Calculated properties

amorphous In-Zn oxide (In:Zn = 1:5), O atom (bonded to 2 In and 2 Zn; 3.06 Å from the defect) at an O vacancy holding two H (charge +2; as one H on metal and a hydroxyl; the missing O was bonded to 3 In; nearest metals In at 2.1 Å, In at 2.2 Å, In at 2.9 Å, Zn at 3.5 Å and In at 3.6 Å)
functional: r2SCAN
remark: not checked against measurements; a learned potential made the glass; without the cell's charged background, about 0.2 eV higher per unit of positive charge; with the core hole its sign may differ
O 1s XPS binding energy shift (initial-state approximation) referenced to the mean of all O sites in the defect-free film: 0.18 eV
initial-state O 1s core-level binding energy shift relative to the same atom in the defect-free structure: 0.15 eV

SiF$_{2}$I$_{2}$ adsorbed on the (110) facet of Mo$_{3}$Si with Si as the terminating layer
functional: detailed balance with unit sticking on rev-vdW-DF2
remark: this method missed its lab check on binding energies; some starts fell apart, so it may be short-lived
log10 of the thermal desorption rate constant k$_{des}$ in s⁻¹ at 200 °C: -0.5
log10 of the thermal desorption rate constant k$_{des}$ in s⁻¹ at 300 °C: 2.5
log10 of the thermal desorption rate constant k$_{des}$ in s⁻¹ at 400 °C: 4.5

InGaZnO$_{4}$ in a low-density amorphous state at 4.75 g/cm³, Ga atom (neighbours O at 1.92, 1.94, 1.99 and 1.99 Å; H at 1.66 Å; nearest metal Zn at 2.71 Å; 1.66 Å from the defect) at an O vacancy holding one H (charge -1; as H on metal; the missing O was bonded to 1 In, 1 Ga and 2 Zn; nearest metals Zn at 1.7 Å, Ga at 2.0 Å, Zn at 2.3 Å, In at 2.5 Å and Zn at 3.2 Å)
functional: LAK ΔSCF on r2SCAN geometries
remark: not checked against measurements; a learned potential made the glass; it may ionize in a larger cell; metals trap two of the electrons, and in HSE06 such forms are almost never as stable as charge +1; without the cell's charged background, about 0.2 eV higher per unit of positive charge
Ga 2p XPS binding energy shift vs. the mean over Ga atoms in the defect-free film: -0.10 eV

gold dialuminide (AuAl$_{2}$) in Fm$\bar{3}$m, no. 225, N at a vacancy trap on the Au sublattice, N in 4-fold Al coordination
functional: r2SCAN
energy quantum of the softest of the three localised nitrogen vibrations with the host held fixed: 35 meV
ħω_2 of N in the frozen host (ω$_{1}$ ≤ ω$_{2}$ ≤ ω$_{3}$): 63 meV
highest vibrational mode energy ħω of N (host atoms fixed): 63 meV

single gas-phase pair of neutral Y and Sn atoms, b = 0 trajectory on the lowest electronic state found, as a function of relative translational energy
functional: scalar-relativistic PBE0
remark: not checked against measurements
classical turning point at 1 eV: 2.148 Å
classical turning point at 3 eV: 2.021 Å
classical turning point at 10 eV: 1.791 Å
classical turning point at 30 eV: 1.527 Å
classical turning point at 100 eV: 1.213 Å
classical turning point at 300 eV: 0.941 Å

gaseous P4, name: tetraphosphorus
functional: ωB97M-V//ωB97X-D3(BJ)
energy of the optimised cation relative to the vertically ionised molecule: -0.56 eV

AlCl₃ adsorption complex on OH-covered amorphous HfO₂, with 6.7 OH groups/nm², coverage 0.84 per nm², intact
functional: r2SCAN+rVV10
remark: one small patch, and a learned potential made the glass; a bond of the surface opens
surface preparation energy (distortion to the adsorption geometry): 0.99 eV
adsorbate preparation energy: 0.85 eV
adsorbate-surface interaction energy E$_{int}$ at the adsorbed geometry: -4.79 eV
change in nonlocal dispersion energy on adsorption: -0.37 eV
ΔZPE of adsorption: 0.04 eV
highest-frequency harmonic mode of the adsorbate: 757 cm-1

gaseous CaO, name: calcium monoxide
functional: ωB97X-D3(BJ)
zero-point energy E$_{ZP}$: 0.050 eV
harmonic vibrational wavenumber: 800 cm-1

amorphous In-Ga-O with In:Ga = 1:1, In atom (bonded to 6 O at 2.17 to 2.30 Å), melt-quench model no. 2, without defects
functional: LAK on r2SCAN geometries
remark: such values missed their lab check, which had only other elements; a learned potential made the glass
quadrupole coupling constant C_Q of ¹¹⁵In: 189 MHz

Sn substitutional at the W site of freestanding single-layer 2H-WSe$_{2}$
functional: r2SCAN+rVV10
remark: not checked against measurements
formation energy when neutral (from α-Sn and bcc W): 4.17 eV

N-vacancy defect near the interface between Si$_{3}$N$_{4}$ and Si(001), d = 3.3 Å into a-Si$_{3}$N$_{4}$ from interface 2, 3 Si nearest neighbors, E$_{F}$ − E$_{V}$(Si) = 0, N$_{2}$-molecule chemical potential
functional: HSE06
remark: one site in one model; not checked against measurements
E$_{form}$(q = 0): 3.96 eV
E$_{form}$(q = -1): 3.96 eV

NF$_{3}$ on p(2×2)-O/Ir(111), 0.25 ML O in fcc hollows, molecular adsorption, coverage 0.98 nm⁻²
functional: r2SCAN+rVV10
remark: at best metastable, as a reacted form is lower in r2SCAN+rVV10
Q$_{Bader}$(adsorbate), net: -0.05 e
adsorbate-induced work-function shift, Δφ: -0.29 eV

gas-phase dissociation Rh(OMe)2 → Rh(OMe) + OCH3
functional: ωB97M-V//ωB97X-D3(BJ)
remark: not checked against measurements; unsure, as CCSD(T) disagrees
BDE(0 K): 2.90 eV

dissociative electron attachment to gas-phase GaH(NH$_{3}$) yielding H⁻ and Ga(NH$_{3}$)
functional: CCSD(T)//ωB97X-D3(BJ)
remark: not checked against measurements
thermochemical threshold at 0 K: 2.13 eV

gas-phase reaction Ga(NHMe)3 → GaH(NHMe)2 + HN=CH2
functional: ωB97M(2)//PBE0-D3(BJ)
remark: not checked against measurements
Δ‡H at 298 K (one step): 200.1 kJ mol⁻¹

H_i in a-In-Ga-Zn-O (In:Ga:Zn = 1:3:2), sample average, E$_{F}$ set to the CBM, μ = ½E(H$_{2}$)
functional: r2SCAN
remark: a learned potential made the glass; not checked against measurements
defect formation energy at the lowest-energy site, q = +1: -0.95 eV
formation energy at the most stable site in charge state -1 (hydride only at charge -1): 0.66 eV

SiH$_{2}$N(C(CH$_{3}$)(NCH$_{3}$))(CH$_{3}$)* → SiHN(C(CH$_{3}$)(NCH$_{3}$))(CH$_{3}$)* + H* on the Si-terminated CoSi$_{2}$(111) surface
functional: rev-vdW-DF2
stretched Si-H bond length in the TS geometry (bond breaking): 1.87 Å
modulus of the imaginary harmonic frequency of the transition structure on a rigid slab: 35 cm-1
net atomic Bader charges summed over the adsorbate in the transition state: -0.42 e
ZPE correction to the forward barrier: -0.03 eV

CsCl-type IrAl Σ3 (55$\bar{1}$)/(117)[1$\bar{1}$0] asymmetric tilt grain boundary
functional: PBEsol
remark: not checked against measurements; a lower structure may exist
grain boundary formation energy: 1.252 J m-2

a free-standing (100) film of 2 cation layers cut from polar orthorhombic (Pca21) ZrO2, polar axis c, with 2 × (O replaced by 2 F) on each face per 26 Å² cell
functional: r2SCAN+rVV10
remark: the same calculation in HSE06 missed its lab check; the k-mesh can miss a band edge
ionisation potential from the bulk valence band maximum averaged over the two faces: 9.62 eV

an isolated pair of neutral F and W atoms, lowest electronic state found
functional: scalar-relativistic r2SCAN
energy of the highest occupied orbital at an internuclear distance of 0.2 Å: -3.87 eV
energy of the highest occupied orbital at an internuclear distance of 0.25 Å: -3.97 eV
energy of the highest occupied orbital at an internuclear distance of 0.3 Å: -3.62 eV
energy of the highest occupied orbital at an internuclear distance of 0.35 Å: -3.04 eV
energy of the highest occupied orbital at an internuclear distance of 0.4 Å: -2.86 eV
energy of the highest occupied orbital at an internuclear distance of 0.45 Å: -3.03 eV

HfNiSi in Pnma, no. 62, structure optimized with r2SCAN, axes chosen so that c > a > b
functional: r2SCAN + SOC
Fermi velocity averaged over the Fermi surface: 2.73 ×10⁵ m/s

3C-carborundum in F$\bar{4}$3m, no. 216, Ta substitutional on Si (TaSi), q = +1
functional: PBEsol (partly with r2SCAN force constants) + T-matrix
remark: not checked against measurements; the defect's scattering is probably a little low; a weak resonance can come from the cell's size; from a small supercell, whose images affect the defect strongly
phonon frequency at the scattering resonance: 3.7 THz

GaAl$_{7}$N$_{8}$ in Cm, no. 8, Ni substitutional on Ga (NiGa), alloy with an ordered atomic arrangement
functional: r2SCAN
local magnetic moment on the Ni atom in charge state +1, within its PAW sphere: 1.32 Bohr magnetons
local magnetic moment on the Ni atom in charge state 0, within its PAW sphere: 1.78 Bohr magnetons
local magnetic moment on the Ni atom in charge state -1, within its PAW sphere: 1.56 Bohr magnetons
local magnetic moment on the Ni atom in charge state -2, within its PAW sphere: 0.95 Bohr magnetons

amorphous phase of In-Ga-Zn-O with 5:1:3 cation stoichiometry, O atom (bonded to 1 Ga and 3 Zn; 3.39 Å from the defect) at an O vacancy (charge +2; the missing O was bonded to 1 Ga and 2 Zn; nearest metals Zn at 2.4 Å, Zn at 2.5 Å, Ga at 2.7 Å, In at 2.9 Å and Ga at 3.4 Å)
functional: r2SCAN
remark: such values missed their lab check; a learned potential made the glass; the sign means little, as η is near 1
electric quadrupole coupling constant C_Q of the O-17 nucleus: -1.82 MHz
EFG asymmetry parameter η: 0.99

amorphous phase of In-Ga-Zn-O with 3:1:2 cation stoichiometry, O atom (bonded to 2 In and 2 Zn; 3.42 Å from the defect) at an O vacancy holding two H (charge +2; as one H on metal and a hydroxyl; the missing O was bonded to 1 In, 1 Ga and 2 Zn; nearest metals Zn at 1.7 Å, Ga at 2.0 Å, Zn at 2.1 Å, In at 3.0 Å and Ga at 3.4 Å)
functional: HSE06 on r2SCAN geometries
remark: such values missed their lab check; a learned potential made the glass; includes a lasting rearrangement of the glass
electric quadrupole coupling constant C_Q of the O-17 nucleus: -2.01 MHz

methylated a-SiO$_{2}$ slab modeling SiOCH, bearing 2.8 Si-CH$_{3}$ groups and 1.4 OH groups per nm², reaction O-H* + Ru(chd)(CO)3 → O-Ru(CO)3(chd·H)* (Ru(chd)(CO)3 = tricarbonyl(1,3-cyclohexadiene)ruthenium), 1.45 nm² supercell, gas pressure 10 Pa
functional: transition-state theory on rev-vdW-DF2//r2SCAN+rVV10
remark: this method missed its lab check on sticking probabilities; one patch of a glass that a learned potential made; the product can fall back, so it assumes a further step that takes 1 s; the slab may have a lower form
log₁₀ of the net reaction rate per surface site (s⁻¹) at 150 °C, side reactions ignored: -13.4
log₁₀ of the net reaction rate per surface site (s⁻¹) at 250 °C, side reactions ignored: -13.8
log₁₀ of the net reaction rate per surface site (s⁻¹) at 350 °C, side reactions ignored: -14.1
log₁₀ of the net reaction rate per surface site (s⁻¹) at 450 °C, side reactions ignored: -14.3

Ga dangling bond with two As and one O back-bond near the Al$_{2}$O$_{3}$/Ga-terminated GaAs(001) interface, 0.5 Å inside GaAs from interface 2, where its bottom cation-terminated (001) surface meets Al$_{2}$O$_{3}$
functional: HSE06
remark: one site in one model; this method failed its lab check on Si and SiC
trap energy E$_{T}$ − E$_{V}$ for the 0/-1 transition, with respect to the a-Al$_{2}$O$_{3}$ valence band: 3.82 eV
E$_{CBM}$(a-Al$_{2}$O$_{3}$) − ε(0/-1): 1.62 eV

gas-phase dissociative electron attachment e⁻ + TiCl3(OPh) → TiCl2(OPh)⁻ + Cl
functional: ωB97M-V//ωB97X-D3(BJ)
remark: not checked against measurements
thermochemical threshold at 0 K: 1.96 eV

InGaZnO$_{4}$ (space group R3m) with 4% Al substitution on the Zn sublattice (4.9×10²⁰ cm⁻³), layered Ga/Zn ordering, periodically repeated neutral impurities, r2SCAN lattice of the pure host crystal, spin-orbit coupling not included
functional: r2SCAN
remark: not checked against measurements
free electrons per dopant: 1

bare (110) face of tungsten, reaction Hf(OiPr)4 → Hf(OiPr)3* + OiPr* (Hf(OiPr)4 = tetraisopropoxohafnium), A = 1.48 nm² per cell
functional: rev-vdW-DF2//r2SCAN+rVV10
remark: r2SCAN+rVV10 missed its lab check on barriers; a lower path may exist
E$_{a}$ from the adsorbed state: 0.49 eV
saddle-point energy relative to the isolated reactants: -2.90 eV

W adatom on free-standing bicrystalline graphene with a pentagon-heptagon tilt boundary, θ = 21.8°, adsorbed state, 96-atom supercell of the sheet
functional: r2SCAN+rVV10
Φ (atom side): 4.24 eV

amorphous In-Ga-Zn oxide (In:Ga:Zn = 4:1:1), O atom (bonded to 3 In and 1 Ga; 3.62 Å from the defect) at interstitial H (charge +1; as a hydroxyl; nearest metals In at 2.7 Å, Ga at 2.7 Å, In at 2.7 Å, In at 2.8 Å and In at 2.9 Å)
functional: r2SCAN
remark: such values missed their lab check; a learned potential made the glass
electric quadrupole coupling constant C_Q of the O-17 nucleus: -1.89 MHz
EFG asymmetry parameter η: 0.44